DFT results

Crystal & System & Functional & Remark & A_iso(²⁵Mg) [MHz] & Axial component b of the ²⁵Mg hyperfine tensor (A∥ = A_iso + 2b) [MHz] \\
\hline
MgO & Li–N defect pair (Li(Mg)–N(O)), charge 0, spin 1, about C2v symmetry, nucleus: Mg with 5 O at 2.00 to 2.09 Å and 1 N at 2.25 Å, 2.25 Å from the atom with the most spin & DD-PBE0 on HSE06 geometries & the isotropic part lacks core polarization & 0.52 & -0.83 \\